DFT results

HSE06 predicts that Mg4BeSi5F30 in P1 has a calculated lowest direct bandgap of 10.02 eV.